At the DFT-PBEsol level, Ga$_{4}$BP$_{5}$ (space group I$\bar{4}$m2) shows a calculated smallest direct gap of 0.529 eV.

At the r2SCAN+D3(BJ) level, Li$_{2}$ReCl$_{6}$ (space group R$\bar{3}$) shows a max. atomic spin moment m$_{s}$ of 2.071 μB.

According to DFT-PBEsol, Ir$_{4}$BiSb$_{3}$P$_{4}$ (space group P1) has a conduction-band effective mass of 0.39 m_0.

At the DFT-HSE06 level, NbIrSi (space group F$\bar{4}$3m) shows a calculated band gap of 1.15 eV.

At the BEEF-vdW level, Sr$_{2}$Cu$_{2}$Ag (space group Immm) (remark: doubtful: it includes the strain energy of another functional's geometry) shows a formation energy from the elements of -0.13 eV/atom.

According to MACE-MPA-0 (machine-learned potential), Ba$_{2}$HoSbO$_{6}$ (space group Fm$\bar{3}$m) (remark: not the ground state) has an average volume per atom of 15.3 Å³ per atom.

According to PET-OMAD-S (machine-learned potential), Pb$_{3}$SnS$_{4}$ (space group R$\bar{3}$m) has a lowest zone-center optical phonon frequency (negative if imaginary) of 36.83 cm-1.

At the DFT-r2SCAN level, FeSeS (space group Pmn2$_{1}$) shows an average volume per atom of 14.9 Å³ per atom.

At the DFT-r2SCAN level, rock-salt titanium carbide (+1.5% uniaxial strain along [110]) shows a lowest zone-center optical phonon frequency (negative if imaginary) of 487.5 cm-1.

According to DFT-r2SCAN, ordered Sc$_{0.6}$Ga$_{0.2}$In$_{0.2}$N (space group Imm2) has a lowest zone-center optical phonon frequency (negative if imaginary) of -68.69 cm-1, an average high-frequency dielectric constant of 8.768 and a long-wavelength index of refraction (isotropic average) of 2.961.

According to DFT-r2SCAN, Mg$_{3}$Ga (space group I4/mmm) has an electronic DOS in a window of about ±0.2 eV centered on the Fermi energy of 0.378 states/eV per atom and a Fermi velocity averaged over the Fermi surface of 10.36 10⁵ m/s.

At the r2SCAN+rVV10 level, ordered W$_{0.375}$Mo$_{0.625}$ (space group P4/mmm) (on the lattice of W3Cr5) shows an electronic DOS in a window of about ±0.2 eV centered on the Fermi energy of 0.456 states/eV per atom.